OH-terminated monoclinic HfO₂(-111) (2.3 terminal and 2.3 bridging OH nm⁻²), reaction [C4H9S]* + HfCl4 → Cl* + [C4H9S]HfCl3* at a full inhibitor layer of butanethiol (bound by BuSH + OH* → C4H9S* + H2O; 3.8 per nm²), supercell area of 1.31 nm²; rev-vdW-DF2//r2SCAN+rVV10 (remark: not checked against measurements; in the adsorbed product the ligand only bridges to the surface); reaction energy to the adsorbed products, relative to the separated reactants: -1.35 eV